Calculated properties

We ran DFT-r2SCAN on GeMgZn [P4/nmm, #129] and found that its Bader partial charge averaged over Mg sites is 1.59 e, its Bader partial charge averaged over Zn sites is 0.06 e and its Bader partial charge averaged over Ge sites is -1.64 e.
We ran r2SCAN+rVV10 on (C4H6O2N2)(C2H2O4)·2H2O [P-1, #2] and found that its Bader partial charge averaged over C sites is 1.22 e, its Bader partial charge averaged over H sites is 0.45 e, its Bader partial charge averaged over O sites is -1.25 e and its Bader partial charge averaged over N sites is -1.33 e.
We ran DFT-r2SCAN on Cu2InSe4V [Ama2, #40] and found that its Bader partial charge averaged over Cu sites is 0.38 e, its Bader partial charge averaged over In sites is 0.71 e, its Bader partial charge averaged over V sites is 1.38 e and its Bader partial charge averaged over Se sites is -0.71 e.
We ran r2SCAN+U on CuF6Mg2 [Cmce, #64] and found that its Bader partial charge averaged over Cu sites is 1.44 e, its Bader partial charge averaged over Mg sites is 1.81 e and its Bader partial charge averaged over F sites is -0.84 e.